Calculated properties

According to r²SCAN+rVV10 with HSE06 band edges, P63/mmc MgMoN2(10-12) on Fm-3m MgO(100) has a valence offset (film less substrate) of 3.42 eV and a conduction offset (film less substrate) of -1.99 eV.

At the r²SCAN+rVV10 with HSE06 band edges level, Ir(001) on InTaO4(010) (wolframite structure) shows an electron barrier of 2.00 eV.

At the r²SCAN+rVV10 level, P63/mmc Ti3Al(10-10) on Pnma PtSi(011) shows a work of separation of 3.55 J/m², a shortest distance across of 2.44 Å and a contact potential of -1.54 eV.

According to r²SCAN+rVV10 with HSE06 band edges, a vertical PtSe2/MoTe2 heterostructure of monolayers (remark: this method failed a lab check: barrier for holes) has a hole barrier from the lower sheet into the upper of 0.644 eV.